DFT results

[rev-vdW-DF2] Ta on Mo's site in free-standing monolayer MoS2 (2H) under 2% biaxial tension (remark: a lower bound, as the guest's own compounds aren't counted; not checked against measurements): formation energy at q = 0 under molybdenum-rich conditions with body-centered cubic tantalum as the Ta source = -0.51 eV, formation energy at q = 0 under sulfur-rich conditions with body-centered cubic tantalum as the Ta source = -3.15 eV
[hybrid DFT (HSE06)] Ti substituting for S in free-standing monolayer 1T-SnS2 (remark: the same atoms are lower as another defect; not checked against measurements): formation energy when neutral (from hcp Ti and α-S) = 1.59 eV